First-principles data

gas-phase dissociative electron attachment e⁻ + nBuSH → CH3CH2CH2CHSH + H⁻, parent molecule: 1-butanethiol; ωB97M-V//ωB97X-D3(BJ) (remark: not checked against measurements); thermochemical threshold E_th(0 K): 3.20 eV